Calculated properties

When gaseous InFBr2 (name: dibromofluoroindium) is calculated with binary-encounter-Bethe (BEB) theory on Hartree-Fock orbitals with an ωB97M-V threshold (remark: this method missed its lab check), the σ_max (total electron-impact ionization) is 11.5 Å².